Simulation summary

| crystal | symmetry | system | method | valence-band conductivity effective mass based on HSE06 bands [m_0] |
|---|---|---|---|---|
| Be5Te4S | I-4 | carriers: holes | a thermal average over PBEsol's bands (fitted to HSE06's, with spin-orbit coupling) | 0.578 |
| half-Heusler LiInSi | - | carriers: holes | a thermal average over PBEsol's bands (fitted to HSE06's, with spin-orbit coupling) | 0.207 |
| ordered MoSe₀.₅S₁.₅ | No. 156 | - | a thermal average over PBEsol's bands (fitted to HSE06's) | 0.699 |
| ScNiAs | F-43m | carriers: holes | a thermal average over PBEsol's bands (fitted to HSE06's, with spin-orbit coupling) | 0.358 |
| AgAlSi₂AsP₃ | No. 1 | carriers: holes | a thermal average over PBEsol's bands (fitted to HSE06's, with spin-orbit coupling) | 0.685 |
| ZnSe | P4/nmm | carriers: both | a thermal average over PBEsol's bands (fitted to HSE06's, with spin-orbit coupling) | 0.818 |
| ordered Cd₀.₅Zn₀.₅Te | No. 115 | carriers: holes | a thermal average over PBEsol's bands (fitted to HSE06's, with spin-orbit coupling) | 0.491 |
| ScSbTe₃ | No. 62 | - | a thermal average over PBEsol's bands (fitted to HSE06's, with spin-orbit coupling) | 0.651 |
| GaSiAsSe | No. 160 | carriers: holes | a thermal average over PBEsol's bands (fitted to HSE06's, with spin-orbit coupling) | 0.312 |
| ZrS2 | P-3m1 | - | a thermal average over PBEsol's bands (fitted to HSE06's, with spin-orbit coupling) | 0.687 |
| TlNdSe₂ | No. 166 | carriers: holes | a thermal average over PBEsol's bands (fitted to HSE06's) | 0.269 |